| Formula | Symmetry | Functional | Remark | Debye temperature from elastic constants [K] |
|---|---|---|---|---|
| CrMnCoSi | F-43m, #216 | PBEsol | doubtful | 564.9 |